1. Cd2OTe [I-42d], holes: HSE06+SOC thermoelectric power (TEP) at 300 K with doping of 1e+18 per cubic centimetre 651 uV/K, thermoelectric power (TEP) at 300 K with doping of 1e+19 per cubic centimetre 454 uV/K, thermoelectric power (TEP) at 300 K with doping of 1e+20 per cubic centimetre 265 uV/K, thermoelectric power (TEP) at 300 K with doping of 1e+21 per cubic centimetre 100 uV/K
2. Sr₃Ga₃Ge₂NbO₁₄ [P321], p-type transport: HSE06+SOC thermoelectric power (TEP) at 300 K with doping of 1e+18 per cubic centimetre 732 uV/K, thermoelectric power (TEP) at 300 K with doping of 1e+19 per cubic centimetre 534 uV/K, thermoelectric power (TEP) at 300 K with doping of 1e+20 per cubic centimetre 339 uV/K, thermoelectric power (TEP) at 300 K with doping of 1e+21 per cubic centimetre 156 uV/K